Ba2Ta2O7 [Cmcm]; HSE06 with spin-orbit coupling where it matters, at 300 K; density-of-states mass of the electrons in HSE06 1.70 mₑ